Q: What does PBEsol+U+SOC give for DyTi2Co2 (space group I4/mmm)?
A: The density of states within about 0.2 eV of the Fermi level is 0.850 states/eV per atom, the largest spin moment on one atom is 4.935 μB and the largest orbital moment on one atom, in size is 2.836 μB.

Task: estimate the HSE06 result for niobium monotelluride (space group P6̄m2).
Answer: density of states within about 0.2 eV of the Fermi level 0.540 states/eV per atom and mean Fermi velocity 5.441 10⁵ m/s

Q: What does HSE06 give for ZrWSeTe3 (space group P3m1)?
A: The density of states within about 0.2 eV of the Fermi level is 0.159 states/eV per atom.

Task: estimate the PBEsol result for YTi₅Al₄ (space group P4/mmm).
Answer: density of states within about 0.2 eV of the Fermi level 1.036 states/eV per atom, shear modulus (Hill average) 52.86 GPa, Young's modulus (Hill average) 135.4 GPa, elastic constant C11 172.1 GPa, elastic constant C12 51.47 GPa and elastic constant C13 82.76 GPa

Q: What does LDA give for CaAu₂Ge₂ (space group I4/mmm)?
A: The density of states within about 0.2 eV of the Fermi level is 0.295 states/eV per atom.

Q: What does PBEsol give for BaAg₂Si₂ (space group I4/mmm) ((110) plane strained biaxially by +1%)?
A: The density of states within about 0.2 eV of the Fermi level is 0.361 states/eV per atom, the energy relative to the unstrained cell is 1.802 meV/atom and the mean in-plane stress, positive in tension is 1.360 GPa.

Q: What does r2SCAN+D3(BJ) give for Re₂SSeTe₂ (space group P3m1)?
A: The density of states within about 0.2 eV of the Fermi level is 0.561 states/eV per atom and the largest spin moment on one atom is 0.822 μB.

Task: estimate the HISS result for BeZnGe₂Bi₄ (space group I4̄).
Answer: density of states within about 0.2 eV of the Fermi level 0.011 states/eV per atom

Task: estimate the LDA result for Ir₂Ru (space group Immm).
Answer: density of states within about 0.2 eV of the Fermi level 0.840 states/eV per atom and mean Fermi velocity 6.230 10⁵ m/s

Q: What does PBEsol+SOC give for β-Ti₃Au?
A: The density of states within about 0.2 eV of the Fermi level is 0.990 states/eV per atom.

Task: estimate the PBEsol result for rock-salt indium monophosphide (space group Fm3̄m) ((110) plane strained biaxially by -0.5%).
Answer: density of states within about 0.2 eV of the Fermi level 0.526 states/eV per atom, mean Fermi velocity 7.509 10⁵ m/s, energy relative to the unstrained cell 0.513 meV/atom and mean in-plane stress, positive in tension -0.815 GPa

Q: What does r2SCAN+rVV10 give for ZrAg₅ (space group Cmmm)?
A: The density of states within about 0.2 eV of the Fermi level is 0.657 states/eV per atom.

Task: estimate the r2SCAN+rVV10 result for Sc3Ru2Pt (space group P4/mmm).
Answer: density of states within about 0.2 eV of the Fermi level 0.389 states/eV per atom

Q: What does HSE06 give for rock-salt TaC (space group Fm-3m) (+4.5% uniaxial strain along [110], other dimensions held)?
A: The density of states within about 0.2 eV of the Fermi level is 0.265 states/eV per atom, the mean Fermi velocity is 11.32 10⁵ m/s, the energy relative to the unstrained cell is 40.87 meV/atom and the uniaxial stress, positive in tension is 25.40 GPa.

Task: estimate the LDA result for CsVSe2 (space group C2/c).
Answer: density of states within about 0.2 eV of the Fermi level 0.674 states/eV per atom, spin polarisation near the Fermi level -45.81 % and largest spin moment on one atom 0.746 μB

Task: estimate the r2SCAN result for InGaPSb (space group Pmn2₁) (at the lattice parameters of InGaAsSb).
Answer: density of states within about 0.2 eV of the Fermi level 0.015 states/eV per atom